Relaxed structures from a DFT study of interstitial H near the interface of pseudomorphic Ge on Si(001)

They can include metastable forms and reference structures, such as a clean host or a free molecule. Learned potentials proposed many of the starting structures, and made any amorphous part.

A periodic cell (Ge120HSi120, net moment 1 μB), relaxed in HSE06:
241
Lattice="12.174 0 0 0 12.174 0 0 0 33.8162" pbc="T T T"
Ge 7.914 0.612 0.697
Ge 11.567 1.829 0.697
Ge 3.046 3.046 0.698
Ge 6.698 4.264 0.698
Ge 10.35 5.482 0.697
Ge 1.828 6.696 0.697
Ge 5.481 7.914 0.699
Ge 9.134 9.131 0.699
Ge 0.612 10.35 0.698
Ge 4.264 11.566 0.698
Ge 0.006 0.004 2.162
Ge 3.659 1.22 2.16
Ge 7.309 2.439 2.163
Ge 10.962 3.657 2.16
Ge 2.44 4.872 2.164
Ge 6.091 6.089 2.164
Ge 9.745 7.307 2.166
Ge 1.221 8.522 2.16
Ge 4.874 9.74 2.164
Ge 8.524 10.96 2.16
Ge 1.835 0.613 3.619
Ge 5.483 1.831 3.621
Ge 9.138 3.051 3.62
Ge 0.614 4.264 3.621
Ge 4.266 5.48 3.624
Ge 7.918 6.699 3.624
Ge 11.573 7.915 3.624
Ge 3.046 9.128 3.619
Ge 6.702 10.349 3.622
Ge 10.352 11.569 3.616
Ge 6.095 0.005 5.079
Ge 9.754 1.225 5.076
Ge 1.233 2.441 5.082
Ge 4.878 3.655 5.087
Ge 8.53 4.874 5.086
Ge 0.011 6.089 5.087
Ge 3.659 7.307 5.086
Ge 7.312 8.525 5.087
Ge 10.96 9.746 5.079
Ge 2.438 10.956 5.076
Ge 7.927 0.619 6.532
Ge 11.584 1.826 6.539
Ge 6.705 4.264 6.547
Ge 10.358 5.483 6.546
Ge 5.485 7.917 6.547
Ge 9.141 9.133 6.546
Ge 0.609 10.358 6.538
Ge 4.265 11.563 6.532
Ge 3.053 3.052 6.553
Ge 1.838 6.695 6.552
Ge 0.011 0.007 8.013
Ge 3.652 1.208 7.994
Ge 7.313 2.433 8.003
Ge 10.981 3.652 7.997
Ge 2.456 4.878 8.027
Ge 6.089 6.088 8.009
Ge 9.75 7.307 8.012
Ge 1.211 8.531 7.992
Ge 4.871 9.746 8.002
Ge 8.535 10.971 7.994
Ge 5.475 1.818 9.448
Ge 9.158 3.03 9.448
Ge 3.032 9.141 9.449
Ge 6.706 10.371 9.448
Ge 1.836 0.62 9.478
Ge 0.621 4.266 9.478
Ge 4.283 5.489 9.501
Ge 7.92 6.696 9.466
Ge 11.579 7.913 9.475
Ge 10.355 11.565 9.47
Ge 6.096 0.008 10.929
Ge 9.758 1.219 10.935
Ge 1.244 2.452 10.947
Ge 4.91 3.635 10.928
Ge 8.587 4.865 10.9
Ge 0.036 6.097 10.945
Ge 3.669 7.348 10.93
Ge 7.347 8.559 10.9
Ge 10.976 9.743 10.934
Ge 2.445 10.961 10.931
Ge 6.791 4.189 12.342
Ge 5.505 8.028 12.343
Ge 7.927 0.599 12.394
Ge 11.583 1.832 12.402
Ge 3.073 3.076 12.417
Ge 10.377 5.481 12.399
Ge 1.865 6.698 12.419
Ge 9.151 9.131 12.395
Ge 0.622 10.353 12.4
Ge 4.265 11.585 12.396
H 4.461 5.539 12.735
Ge 5.798 5.992 13.598
Ge 0 0 13.864
Ge 3.644 1.228 13.863
Ge 7.324 2.412 13.876
Ge 10.948 3.647 13.866
Ge 2.433 4.875 13.909
Ge 9.67 7.276 13.852
Ge 1.181 8.511 13.861
Ge 4.86 9.768 13.876
Ge 8.517 10.945 13.86
Ge 1.823 0.61 15.329
Ge 5.473 1.83 15.322
Ge 9.131 3.039 15.338
Ge 0.589 4.253 15.336
Ge 7.786 6.654 15.276
Ge 11.511 7.895 15.325
Ge 3.02 9.121 15.322
Ge 6.691 10.352 15.337
Ge 10.341 11.564 15.321
Ge 4.236 5.472 15.42
Ge 6.083 0.008 16.795
Ge 9.739 1.212 16.797
Ge 1.207 2.431 16.799
Ge 4.877 3.63 16.83
Ge 8.492 4.877 16.777
Ge 12.15 6.081 16.794
Ge 3.638 7.328 16.829
Ge 7.283 8.499 16.776
Ge 10.939 9.735 16.788
Ge 2.428 10.952 16.789
Si 7.909 0.608 18.201
Si 11.559 1.819 18.205
Si 3.03 3.036 18.208
Si 6.702 4.252 18.217
Si 10.324 5.479 18.194
Si 1.801 6.696 18.205
Si 5.473 7.926 18.215
Si 9.112 9.121 18.188
Si 0.597 10.343 18.192
Si 4.254 11.566 18.196
Si 10.942 3.651 19.547
Si 9.723 7.303 19.549
Si 8.509 10.949 19.547
Si 3.641 1.21 19.557
Si 7.305 2.427 19.564
Si 2.422 4.869 19.552
Si 6.077 6.086 19.553
Si 1.2 8.523 19.555
Si 4.862 9.749 19.56
Si 12.165 12.166 19.553
Si 1.815 0.601 20.912
Si 5.47 1.823 20.91
Si 9.127 3.04 20.917
Si 0.595 4.259 20.906
Si 4.25 5.478 20.909
Si 7.901 6.695 20.912
Si 11.549 7.912 20.91
Si 3.032 9.131 20.908
Si 6.689 10.351 20.915
Si 10.336 11.558 20.907
Si 6.081 0.002 22.271
Si 9.735 1.212 22.267
Si 1.208 2.433 22.263
Si 4.861 3.651 22.264
Si 8.515 4.869 22.267
Si 12.164 6.086 22.264
Si 3.643 7.305 22.264
Si 7.295 8.522 22.268
Si 10.945 9.737 22.268
Si 2.425 10.953 22.27
Si 7.908 0.609 23.624
Si 11.56 1.823 23.623
Si 3.035 3.042 23.619
Si 6.688 4.26 23.621
Si 10.341 5.478 23.623
Si 1.817 6.695 23.62
Si 5.469 7.913 23.622
Si 9.121 9.13 23.625
Si 0.599 10.345 23.623
Si 4.253 11.563 23.623
Si 3.646 1.217 24.977
Si 7.299 2.436 24.979
Si 10.951 3.651 24.977
Si 2.428 4.869 24.976
Si 6.081 6.087 24.977
Si 9.733 7.304 24.98
Si 1.211 8.52 24.979
Si 4.864 9.739 24.98
Si 8.515 10.957 24.98
Si 12.169 12.172 24.98
Si 1.822 0.608 26.335
Si 5.473 1.826 26.333
Si 9.126 3.044 26.335
Si 0.604 4.26 26.333
Si 4.255 5.478 26.333
Si 7.907 6.695 26.334
Si 11.56 7.912 26.335
Si 3.038 9.13 26.334
Si 6.69 10.348 26.335
Si 10.343 11.565 26.335
Si 6.083 0.001 27.69
Si 9.736 1.218 27.691
Si 1.214 2.435 27.69
Si 4.866 3.653 27.689
Si 8.518 4.87 27.691
Si 12.171 6.087 27.69
Si 3.649 7.304 27.69
Si 7.301 8.522 27.69
Si 10.954 9.74 27.691
Si 2.432 10.957 27.691
Si 7.91 0.609 29.046
Si 11.563 1.827 29.046
Si 3.041 3.044 29.046
Si 6.693 4.261 29.046
Si 10.345 5.479 29.046
Si 1.823 6.696 29.046
Si 5.476 7.913 29.046
Si 9.128 9.131 29.046
Si 0.606 10.349 29.047
Si 4.258 11.566 29.047
Si -0.001 0.001 30.403
Si 3.651 1.219 30.402
Si 7.303 2.436 30.402
Si 10.955 3.653 30.402
Si 2.434 4.871 30.402
Si 6.086 6.088 30.402
Si 9.739 7.306 30.403
Si 1.217 8.523 30.402
Si 4.87 9.74 30.402
Si 8.521 10.958 30.402
Si 1.826 0.61 31.759
Si 5.477 1.827 31.759
Si 9.13 3.045 31.759
Si 0.608 4.262 31.758
Si 4.261 5.479 31.759
Si 7.913 6.697 31.758
Si 11.566 7.915 31.759
Si 3.044 9.131 31.759
Si 6.696 10.349 31.759
Si 10.347 11.567 31.759
Si 6.088 0.002 33.11
Si 9.74 1.22 33.11
Si 1.219 2.437 33.11
Si 4.871 3.654 33.111
Si 8.523 4.872 33.111
Si 0.002 6.089 33.109
Si 3.654 7.306 33.111
Si 7.307 8.523 33.111
Si 10.959 9.741 33.111
Si 2.437 10.958 33.11

A periodic cell (Ge240HSi240, charge +1), relaxed in HSE06:
481
Lattice="12.174 12.174 0 -12.174 12.174 0 0 0 33.8162" pbc="T T T"
Ge -0.608 1.827 0.697
Ge 3.045 3.044 0.696
Ge -1.826 5.479 0.698
Ge 1.827 6.697 0.697
Ge -6.695 7.913 0.698
Ge 5.479 7.915 0.696
Ge -3.043 9.13 0.698
Ge 9.132 9.133 0.697
Ge 0.611 10.347 0.694
Ge -7.912 11.565 0.697
Ge 4.262 11.567 0.697
Ge -4.259 12.782 0.697
Ge 7.915 12.788 0.694
Ge -0.606 14 0.696
Ge 3.045 15.218 0.698
Ge -5.477 16.436 0.697
Ge 6.696 16.436 0.699
Ge -1.823 17.653 0.696
Ge 1.827 18.87 0.698
Ge 0.61 22.522 0.697
Ge 0.001 0.001 2.161
Ge -1.218 3.653 2.161
Ge 2.436 4.87 2.16
Ge -6.086 6.088 2.163
Ge 6.09 6.089 2.159
Ge -2.434 7.305 2.163
Ge 1.218 8.523 2.161
Ge -7.303 9.739 2.161
Ge 4.871 9.741 2.161
Ge -3.651 10.957 2.162
Ge 8.527 10.964 2.156
Ge 0.007 12.173 2.158
Ge -8.52 13.392 2.16
Ge 3.655 13.392 2.163
Ge -4.865 14.609 2.159
Ge 7.306 14.61 2.163
Ge -1.212 15.828 2.159
Ge 2.437 17.045 2.163
Ge -2.43 19.48 2.159
Ge 1.219 20.696 2.162
Ge -3.042 3.045 3.623
Ge 0.609 4.263 3.619
Ge 4.263 5.482 3.617
Ge -4.26 6.696 3.623
Ge -0.608 7.915 3.622
Ge -9.129 9.129 3.622
Ge 3.043 9.134 3.62
Ge -5.477 10.346 3.621
Ge 6.7 10.361 3.612
Ge -1.818 11.56 3.615
Ge 10.351 11.568 3.622
Ge -10.345 12.782 3.619
Ge 1.829 12.783 3.622
Ge -6.692 13.999 3.618
Ge 5.48 14.002 3.624
Ge -3.037 15.217 3.617
Ge 0.612 16.436 3.622
Ge 4.263 17.653 3.623
Ge -4.257 18.872 3.617
Ge -0.606 20.088 3.622
Ge 1.213 2.433 5.077
Ge -3.652 4.87 5.085
Ge 0 6.087 5.082
Ge 3.653 7.307 5.079
Ge -4.869 8.522 5.085
Ge 7.319 8.538 5.065
Ge -1.216 9.739 5.085
Ge -9.738 10.956 5.081
Ge 2.437 10.958 5.084
Ge -6.085 12.174 5.08
Ge 6.088 12.176 5.085
Ge -2.417 13.39 5.07
Ge 9.739 13.393 5.085
Ge 1.223 14.61 5.083
Ge -7.298 15.829 5.074
Ge 4.872 15.828 5.084
Ge -3.643 17.046 5.076
Ge 0.004 18.262 5.083
Ge 3.654 19.479 5.085
Ge -1.213 21.916 5.082
Ge -0.607 1.827 6.547
Ge 3.046 3.045 6.528
Ge -1.826 5.48 6.546
Ge 1.825 6.701 6.543
Ge -6.694 7.912 6.547
Ge 5.488 7.945 6.516
Ge -3.043 9.129 6.547
Ge 9.135 9.135 6.544
Ge 0.611 10.348 6.546
Ge -7.91 11.559 6.542
Ge 4.261 11.569 6.548
Ge -4.24 12.768 6.523
Ge 7.914 12.785 6.547
Ge -0.602 13.999 6.544
Ge 3.047 15.219 6.546
Ge -5.471 16.437 6.533
Ge 6.697 16.436 6.547
Ge -1.821 17.653 6.545
Ge 1.829 18.87 6.547
Ge 0.612 22.521 6.545
Ge -1.218 3.653 8.008
Ge 2.431 4.863 7.993
Ge -6.087 6.087 8.01
Ge 6.126 6.126 7.96
Ge -2.436 7.303 8.01
Ge 1.216 8.522 8.01
Ge -7.303 9.738 8.01
Ge 4.87 9.742 8.01
Ge -3.648 10.956 8.01
Ge 8.522 10.958 8.008
Ge 0.004 12.174 8.009
Ge 12.171 12.172 8.007
Ge -8.536 13.392 7.991
Ge 3.654 13.395 8.01
Ge -4.829 14.603 7.974
Ge 7.305 14.611 8.01
Ge -1.206 15.828 8.004
Ge 2.439 17.045 8.009
Ge -2.423 19.484 8.004
Ge 1.221 20.697 8.008
Ge 4.272 5.562 9.394
Ge -6.656 13.934 9.408
Ge -3.045 3.046 9.474
Ge 0.605 4.282 9.47
Ge -4.261 6.695 9.473
Ge -0.612 7.918 9.471
Ge -9.126 9.124 9.472
Ge 3.04 9.132 9.472
Ge -5.476 10.342 9.471
Ge 6.696 10.352 9.471
Ge -1.822 11.564 9.47
Ge 10.346 11.563 9.474
Ge -10.343 12.762 9.47
Ge 1.828 12.784 9.472
Ge 5.479 14.002 9.473
Ge -3.028 15.214 9.469
Ge 0.616 16.434 9.472
Ge 4.263 17.651 9.473
Ge -4.248 18.882 9.468
Ge -0.601 20.09 9.473
Ge -6.978 15.936 10.691
Ge 1.139 2.408 10.9
Ge -3.658 4.869 10.937
Ge -0.014 6.093 10.94
Ge 3.656 7.312 10.945
Ge -4.868 8.519 10.938
Ge 7.309 8.528 10.933
Ge -1.219 9.74 10.938
Ge -9.746 10.942 10.939
Ge 2.431 10.957 10.937
Ge -6.076 12.163 10.947
Ge 6.076 12.172 10.935
Ge -2.425 13.39 10.934
Ge 9.708 13.382 10.933
Ge 1.22 14.608 10.936
Ge 4.869 15.826 10.937
Ge -3.606 17.058 10.923
Ge 0.018 18.266 10.931
Ge 3.658 19.477 10.937
Ge -1.219 21.911 10.936
H -8.264 15.657 11.667
Ge -0.656 1.81 12.414
Ge -1.837 5.479 12.404
Ge 1.817 6.699 12.391
Ge -6.693 7.911 12.401
Ge 5.484 7.927 12.397
Ge -3.043 9.129 12.4
Ge 9.131 9.132 12.402
Ge 0.606 10.349 12.399
Ge -7.915 11.55 12.39
Ge 4.253 11.566 12.4
Ge -4.247 12.775 12.398
Ge 7.893 12.778 12.406
Ge -0.604 13.999 12.4
Ge 3.043 15.217 12.4
Ge 6.692 16.434 12.402
Ge -5.402 16.459 12.437
Ge -1.797 17.662 12.404
Ge 1.836 18.871 12.402
Ge 0.603 22.515 12.404
Ge 2.716 2.937 12.643
Ge -1.237 3.654 13.869
Ge 2.376 4.929 13.941
Ge 6.076 6.106 13.866
Ge -2.439 7.305 13.867
Ge 1.217 8.525 13.864
Ge -7.303 9.733 13.867
Ge 4.866 9.745 13.866
Ge -3.65 10.951 13.866
Ge 8.516 10.955 13.864
Ge -0.001 12.173 13.864
Ge 12.163 12.163 13.868
Ge -8.514 13.316 13.928
Ge 3.648 13.392 13.864
Ge -4.862 14.589 13.867
Ge 7.294 14.608 13.865
Ge -1.215 15.824 13.863
Ge 2.435 17.042 13.864
Ge 6.085 18.259 13.865
Ge -2.437 19.479 13.863
Ge 1.215 20.691 13.866
Ge 4.266 5.476 15.341
Ge -4.265 6.695 15.327
Ge -0.612 7.914 15.325
Ge 3.042 9.131 15.325
Ge -5.479 10.347 15.325
Ge 6.692 10.348 15.327
Ge -1.826 11.566 15.325
Ge 10.338 11.561 15.331
Ge 1.824 12.782 15.325
Ge -6.685 14.009 15.344
Ge 5.471 13.999 15.327
Ge -3.04 15.218 15.328
Ge 9.115 15.215 15.331
Ge 0.609 16.434 15.326
Ge 4.259 17.65 15.326
Ge -4.262 18.87 15.328
Ge -0.612 20.085 15.328
Ge 3.04 21.301 15.326
Ge 0.554 4.268 15.373
Ge -10.377 12.755 15.361
Ge 1.209 2.432 16.804
Ge -3.661 4.87 16.795
Ge -0.026 6.106 16.821
Ge 3.647 7.309 16.795
Ge -4.873 8.521 16.793
Ge 7.3 8.522 16.793
Ge -1.22 9.741 16.791
Ge -9.747 10.934 16.814
Ge 2.432 10.957 16.792
Ge -6.086 12.168 16.796
Ge 6.083 12.174 16.792
Ge -2.436 13.39 16.792
Ge 9.734 13.39 16.794
Ge 1.215 14.607 16.791
Ge -7.308 15.826 16.808
Ge 4.865 15.825 16.793
Ge -3.655 17.043 16.791
Ge -0.002 18.258 16.791
Ge 3.65 19.475 16.791
Ge -1.223 21.909 16.794
Si -0.618 1.822 18.205
Si 3.037 3.042 18.206
Si -1.847 5.481 18.214
Si 1.822 6.697 18.202
Si -6.699 7.912 18.197
Si 5.476 7.913 18.199
Si -3.046 9.131 18.196
Si 9.126 9.128 18.199
Si 0.606 10.348 18.196
Si -7.915 11.564 18.201
Si 4.258 11.564 18.196
Si -4.261 12.783 18.199
Si 7.908 12.781 18.198
Si -0.61 14 18.197
Si 3.04 15.216 18.197
Si -5.476 16.436 18.203
Si 6.689 16.434 18.199
Si -1.828 17.651 18.196
Si 1.823 18.868 18.196
Si 0.597 22.512 18.209
Si 8.518 10.955 19.55
Si -0.002 12.173 19.549
Si 3.649 13.39 19.549
Si 7.3 14.608 19.55
Si -1.22 15.825 19.549
Si 2.431 17.042 19.549
Si -2.438 19.476 19.55
Si -1.224 3.652 19.554
Si 2.43 4.871 19.554
Si 6.084 6.088 19.552
Si -2.446 7.31 19.559
Si 1.214 8.524 19.552
Si -7.306 9.737 19.551
Si 4.866 9.74 19.55
Si -3.654 10.956 19.55
Si 12.168 12.171 19.555
Si -8.525 13.389 19.554
Si -4.871 14.607 19.552
Si 6.082 18.261 19.55
Si 1.213 20.688 19.556
Si 0.604 4.26 20.91
Si 4.258 5.478 20.909
Si -4.27 6.697 20.913
Si -0.612 7.913 20.909
Si 3.041 9.131 20.909
Si -5.48 10.347 20.908
Si 6.692 10.347 20.908
Si -1.828 11.565 20.907
Si 10.342 11.563 20.91
Si -10.352 12.781 20.91
Si 1.824 12.782 20.907
Si -6.698 14 20.909
Si 5.475 13.999 20.907
Si -3.045 15.217 20.908
Si 9.125 15.216 20.91
Si 0.606 16.434 20.907
Si 4.257 17.652 20.907
Si -4.263 18.869 20.909
Si -0.614 20.082 20.911
Si 3.04 21.303 20.908
Si 1.214 2.434 22.265
Si -3.656 4.87 22.265
Si -0.003 6.088 22.265
Si 3.65 7.305 22.265
Si -4.875 8.523 22.268
Si 7.302 8.522 22.264
Si -1.22 9.74 22.265
Si -9.742 10.955 22.265
Si 2.432 10.957 22.264
Si -6.089 12.173 22.264
Si 6.084 12.174 22.264
Si -2.436 13.391 22.264
Si 9.735 13.39 22.266
Si 1.215 14.608 22.263
Si -7.307 15.826 22.265
Si 4.867 15.826 22.263
Si -3.655 17.043 22.264
Si -0.003 18.258 22.266
Si 3.649 19.478 22.265
Si -1.221 21.911 22.265
Si -0.612 1.825 23.621
Si 3.041 3.043 23.621
Si -1.829 5.478 23.621
Si 1.824 6.696 23.621
Si -6.7 7.913 23.623
Si 5.476 7.913 23.62
Si -3.046 9.13 23.621
Si 9.128 9.129 23.621
Si 0.607 10.348 23.62
Si -7.915 11.565 23.62
Si 4.259 11.565 23.62
Si -4.263 12.782 23.62
Si 7.91 12.782 23.621
Si -0.61 14 23.62
Si 3.041 15.217 23.619
Si -5.48 16.434 23.621
Si 6.692 16.434 23.621
Si -1.829 17.65 23.622
Si 1.823 18.869 23.62
Si 0.606 22.521 23.621
Si -0.002 -0.001 24.977
Si -1.219 3.652 24.976
Si 2.433 4.87 24.977
Si -6.089 6.087 24.977
Si 6.085 6.087 24.977
Si -2.437 7.304 24.977
Si 1.216 8.522 24.977
Si -7.307 9.739 24.978
Si 4.868 9.739 24.976
Si -3.654 10.957 24.977
Si 8.52 10.956 24.977
Si -0.001 12.174 24.977
Si -8.523 13.391 24.977
Si 3.65 13.392 24.976
Si -4.871 14.608 24.977
Si 7.302 14.609 24.977
Si -1.219 15.825 24.977
Si 2.433 17.043 24.976
Si -2.437 19.477 24.977
Si 1.215 20.695 24.977
Si -3.045 3.043 26.332
Si 0.607 4.261 26.332
Si 4.259 5.478 26.333
Si -4.263 6.696 26.333
Si -0.61 7.913 26.332
Si -9.133 9.131 26.334
Si 3.042 9.131 26.333
Si -5.48 10.348 26.333
Si 6.694 10.348 26.333
Si -1.827 11.565 26.333
Si 10.346 11.565 26.333
Si -10.349 12.782 26.333
Si 1.825 12.783 26.333
Si -6.697 14 26.333
Si 5.476 14 26.333
Si -3.045 15.217 26.333
Si 0.607 16.435 26.333
Si 4.259 17.652 26.333
Si -4.262 18.869 26.333
Si -0.61 20.087 26.333
Si 1.216 2.435 27.688
Si -3.653 4.87 27.689
Si -0.001 6.087 27.688
Si 3.651 7.304 27.689
Si -4.871 8.522 27.689
Si 7.304 8.522 27.689
Si -1.218 9.739 27.689
Si -9.74 10.957 27.689
Si 2.434 10.957 27.689
Si -6.088 12.174 27.689
Si 6.086 12.174 27.689
Si -2.436 13.391 27.689
Si 9.738 13.392 27.689
Si 1.217 14.609 27.689
Si -7.305 15.826 27.689
Si 4.869 15.826 27.689
Si -3.653 17.043 27.689
Si -0.001 18.261 27.689
Si 3.651 19.478 27.689
Si -1.218 21.913 27.689
Si -0.609 1.827 29.045
Si 3.043 3.044 29.045
Si -1.827 5.479 29.044
Si 1.825 6.696 29.045
Si -6.697 7.913 29.045
Si 5.478 7.913 29.045
Si -3.044 9.131 29.045
Si 9.13 9.131 29.045
Si 0.608 10.348 29.045
Si -7.914 11.565 29.045
Si 4.26 11.565 29.045
Si -4.262 12.783 29.045
Si 7.912 12.783 29.045
Si -0.609 14 29.045
Si 3.043 15.218 29.045
Si -5.479 16.435 29.045
Si 6.695 16.435 29.045
Si -1.827 17.652 29.045
Si 1.826 18.87 29.045
Si 0.608 22.522 29.045
Si 0 0.001 30.401
Si -1.217 3.653 30.4
Si 2.435 4.87 30.401
Si -6.087 6.087 30.401
Si 6.087 6.087 30.401
Si -2.435 7.305 30.401
Si 1.217 8.522 30.401
Si -7.305 9.739 30.401
Si 4.87 9.739 30.4
Si -3.652 10.957 30.401
Si 8.522 10.957 30.401
Si 0 12.174 30.401
Si -8.522 13.392 30.401
Si 3.653 13.392 30.401
Si -4.869 14.609 30.401
Si 7.304 14.609 30.401
Si -1.217 15.826 30.401
Si 2.435 17.044 30.401
Si -2.435 19.479 30.401
Si 1.218 20.696 30.401
Si -3.043 3.046 31.757
Si 0.609 4.262 31.758
Si 4.261 5.479 31.758
Si -4.261 6.696 31.758
Si -0.609 7.913 31.758
Si -9.13 9.131 31.758
Si 3.044 9.13 31.757
Si -5.478 10.348 31.758
Si 6.696 10.349 31.758
Si -1.826 11.565 31.758
Si 10.348 11.566 31.758
Si -10.348 12.783 31.758
Si 1.827 12.783 31.758
Si -6.695 14 31.758
Si 5.478 14.001 31.758
Si -3.043 15.218 31.758
Si 0.61 16.435 31.758
Si 4.261 17.652 31.759
Si -4.26 18.87 31.758
Si -0.608 20.088 31.758
Si 1.218 2.436 33.109
Si -3.652 4.87 33.11
Si 0 6.088 33.11
Si 3.653 7.305 33.109
Si -4.869 8.522 33.11
Si 7.306 8.523 33.109
Si -1.217 9.74 33.109
Si -9.739 10.957 33.11
Si 2.437 10.957 33.108
Si -6.086 12.174 33.11
Si 6.088 12.175 33.109
Si -2.433 13.392 33.109
Si 9.741 13.394 33.107
Si 1.219 14.609 33.109
Si -7.303 15.827 33.109
Si 4.871 15.827 33.111
Si -3.651 17.044 33.109
Si 0.002 18.262 33.109
Si 3.653 19.479 33.11
Si -1.216 21.914 33.109
